Simulation summary

r2SCAN meta-GGA predicts that the (0001) facet of CoNi2 [P6_3/mmc, no. 194] (remark: on (0001), next to Ni) has a r2SCAN energy of H2S fragments coadsorbed on neighboring sites of -1.54 eV.
r2SCAN meta-GGA gives the (001) facet of Mg5Pd6Bi [P4/mmm, no. 123] (remark: on (001), S next to Bi and Pd, H to Pd) a r2SCAN energy of H2S fragments coadsorbed on neighboring sites of -0.32 eV.